Computed values

Compound & Symmetry & System & lab value & Theory & Remark & Result \\
\hline
Lu$_{2}$Zr$_{2}$S$_{7}$ & Fd$\bar{3}$m & - & - & SevenNet-0 (machine-learned potential) & - & heat of formation -1.60 eV/atom \\
C$_{7}$H$_{5}$IO$_{2}$ & P2$_{1}$ & at 3 GPa & - & HSE06+D3(BJ) & without LO-TO splitting & ω$_{max}$(Γ) 3259 1/cm \\
Pb$_{2}$CoO$_{2}$Cl$_{2}$ & I4/mmm & - & - & v2-sregTM & - & net magnetic moment μ 0.37 μ_B/atom \\
EuCoGe$_{3}$ & I4mm & - & - & DFT-PBEsol & - & cell volume per atom 17.6 A^3/atom \\
TiSn3SSe7 & Pm & -2.4% biaxial strain in the (001) plane & - & rev-vdW-DF2 & - & cell volume per atom 24.5 A^3/atom \\
Li$_{4}$HF$_{3}$ & Pm$\bar{3}$m & +0.75% uniaxial strain along [111] & - & hybrid DFT (HSE06) & - & theoretical minimum direct band gap 8.590 eV; elastic strain energy 0.105 meV per atom; stress along the uniaxial loading direction (positive for tension) 1.047 GPa \\
PbSb2O6-type NiSb$_{2}$O$_{6}$ & - & at 6 GPa & - & revTPSS & - & net magnetic moment μ 0.22 μ_B/atom \\
AuBiO2 & P21/m & - & - & rev-vdW-DF2 & - & conduction-band effective mass 0.30 m₀ \\
CsSnSb & P63mc & - & - & DFT (r2SCAN) & - & harmonic mean of the directional hole effective masses 0.257 m₀; polycrystalline shear modulus in the Voigt-Reuss-Hill approximation 13.27 GPa; Young's modulus (Voigt–Reuss–Hill average) 33.30 GPa; C11 39.78 GPa; C12 15.89 GPa \\
Mg$_{4}$NiRhPd$_{2}$Sb$_{4}$ & I222 & - & - & DFT (r2SCAN) & doubtful: it includes the strain energy of another functional's geometry & heat of formation -0.52 eV/atom \\
Ag$_{2}$CuSn$_{9}$ & C2/m & on the lattice of Ag2CuIn9 & - & DFT-PBEsol & - & near-Fermi-level density of states (DOS, window half-width ≈ 0.4 eV) 0.424 states/eV per atom \\
MgZr$_{4}$N$_{5}$ & I4/m & - & - & MS0 & doubtful: it includes the strain energy of another functional's geometry & heat of formation -1.71 eV/atom \\
C$_{4}$H$_{8}$N$_{10}$O$_{8}$ & P$\bar{1}$ & +3% biaxial strain in the (001) plane & - & DFT (r2SCAN) & doubtful & harmonic mean of the directional hole effective masses 6.518 m₀ \\
Li$_{2}$PdS$_{2}$ & Cmc2$_{1}$ & - & - & DFT-PBEsol & - & mass density 3.880 g cm⁻³; mean nearest-neighbour distance 2.415 angstrom; unit-cell edge length a 3.482 angstrom; unit cell dimension b 8.921 angstrom; cell parameter along the c axis 10.16 angstrom; average Li-site bond length (first coordination sphere) 2.732 angstrom \\
SrMg2Nb2O8 & R3m & - & - & DFT (r2SCAN) & - & heat of formation -2.83 eV/atom \\
InAs & P6$_{3}$/mmc & - & InAs (zincblende, F-43m): bulk modulus 58.1 GPa & DFT (r2SCAN) & - & bulk elastic modulus 70 GPa \\
InNiGaF$_{6}$ & P312 & - & - & rMS-RPBEl & - & net magnetic moment μ 0.22 μ_B/atom \\
Ta$_{2}$Nb$_{4}$As$_{3}$Bi$_{3}$ & Cm & +1.5% biaxial strain in the (100) plane & - & PET-OMat-S (machine-learned potential) & - & elastic strain energy 6.151 meV per atom; ⟨σ$_{∥}$⟩ (tension positive) 3.144 GPa \\
Rh$_{4}$Ni$_{3}$PtGe$_{4}$ & P$\bar{4}$3m & - & - & r²SCAN+SOC & - & cell volume per atom 14.8 A^3/atom \\
Ta$_{2}$RhTe$_{6}$ & C2/m & - & - & rMS-RPBEl & doubtful: it includes the strain energy of another functional's geometry & heat of formation -0.34 eV/atom \\
C$_{3}$Si$_{3}$N$_{8}$ & P$\bar{6}$ & - & - & PET-OMAD-S (machine-learned potential) & - & cell volume per atom 8.2 A^3/atom \\
Ca$_{2}$TaO$_{3}$ & Immm & at 4 GPa & - & revTPSS & - & near-Fermi-level density of states (DOS, window half-width ≈ 0.2 eV) 0.383 states/eV per atom \\
CrMn$_{2}$AlB$_{4}$ & Pmmm & - & - & MACE-MPA-0 (machine-learned potential) & - & bulk elastic modulus 249 GPa \\
AgSbS2 & Pnma & at 3 GPa & - & M08-HX & - & absorption edge at α = 10 μm⁻¹ 4.811 eV; optical reflectance for 589 nm light 21.30 %; n at 589 nm 2.714; extinction coefficient κ (λ = 589 nm) 0.000; n at 193 nm 2.990; extinction coefficient κ (λ = 193 nm) 2.371 \\